Calculated properties

compound; symmetry; system; theory; result
Ta2LiNaS4; P-3m1; -; mBEEF; electron effective mass 0.57 electron masses
W2Nb2S7Te; P3m1; -; rVV10; bulk modulus 47 GPa
VCoGe; F-43m; neutral Ge-on-V antisite, 24-atom cell, from the pure elements; r2SCAN+rVV10; formation energy 1.79 eV
ReBe2; P63/mmc; (10-10) face, 7.5 Å slab; DFT (r2SCAN); work function 4.59 eV
CuSbSnS4; Imma; neutral Cu interstitial, 28-atom cell; rMS-RPBEl; density of states within about 0.4 eV of the Fermi level 0.197 states/eV per atom
CsRhSe2; P-3m1; -; vdW-DF2; calculated band gap 0.76 eV
Zr2Se; P63/mmc; (11-20) surface, 5.2 Å film; DFT (PBEsol); surface energy 1.57 J/m²
FeMnSi2; P4/mmm; Ru_Fe, 1-in-8 replacement; r2SCAN+rVV10; density of states within about 0.4 eV of the Fermi level 0.682 states/eV per atom
Ba5Se4Te; I4/m; -; hybrid DFT (HSE06); volume 37.9 Å³ per atom
AlNi4Zr2Sb; C2/m; -; r2SCAN+rVV10; density of states within about 0.4 eV of the Fermi level 0.502 states/eV per atom
AgAu2SrGe; Imm2; (100) face, 8.8 Å slab; v2-sregTM; work function 3.77 eV
HfCuP2; P4/nmm; Zn_Cu, 1-in-8 replacement; r2SCAN+rVV10; density of states within about 0.4 eV of the Fermi level 0.272 states/eV per atom